Calculated properties

Crystal	Case	Method	Effective coordination number (ECN) of Nb	d_mean(Nb), bond length [Å]	Effective coordination number (ECN) of Hf	d_mean(Hf), bond length [Å]	Effective coordination number (ECN) of Mg	d_mean(Mg), bond length [Å]
HfO₂ (polar orthorhombic, No. 29) doped with Mg and Nb on 3.12% and 6.25% of the cation sites respectively	stress-free, one quasi-random Hf29Nb2MgO64 cell	r2SCAN+rVV10	6.6	2.046	6.7	2.128	6.3	2.156